pristine (1̄11) facet of m-ZrO₂, surface Zr atom (bonded to 6 O, and to O of the adsorbate; 1.4 Å below the adsorbate-free surface's top heavy atom; one of 2 alike) beside reacted dicobalt hexacarbonyl tert-butylacetylene (rearranged), adsorption density 0.75 nm⁻² | r2SCAN ΔSCF on r2SCAN+rVV10 geometries (remark: its lab check passed, but had no case like this; other products may be lower; less sure for a transition metal in a compound) | Zr 3d5/2 binding energy shift relative to the substrate peak: 0.08 eV | initial-state part of BE(Zr 3d5/2) − BE(substrate Zr 3d5/2): 0.07 eV | final-state contribution to the Zr 3d5/2 core-level shift relative to the substrate peak: 0.01 eV